Computed values

1. CrRuIrGa (R3m): DFT-PBEsol bulk modulus B_0 260 GPa
2. TaCoNiAl5 (Pmm2): DFT-r2SCAN bulk modulus B_0 151 GPa